* methylated a-SiO<sub>2</sub> slab modeling SiOCH, bearing 2.8 Si-CH<sub>3</sub> groups and 1.4 OH groups per nm², reaction O-H* + Mo(MeCp)(CO)2(NO) → O-Mo(CO)2(NO)* + MeCpH (Mo(MeCp)(CO)2(NO) = dicarbonyl(methylcyclopentadienyl)(nitrosyl)molybdenum), 1.45 nm² surface unit cell: r2SCAN+rVV10 (remark: one patch of a glass that a learned potential made; the slab may have a lower form) Bader charge of the reacting O atom at the transition state -1.47 e, Bader charge of the reacting H atom at the transition state 0.44 e, Bader charge of the reacting Mo atom at the transition state 1.63 e
* hydroxylated α-Al<sub>2</sub>O<sub>3</sub> substrate, (0001) face, bridging OH site density 15.3 nm⁻², reaction OH* + aniline → NHPh* + H2O (surface group's replacement), surface cell area 1.37 nm²: r2SCAN+rVV10 Bader charge of the reacting O atom at the transition state -1.42 e, Bader charge of the reacting N atom at the transition state -1.41 e, Bader charge of the reacting H atom at the transition state 0.58 e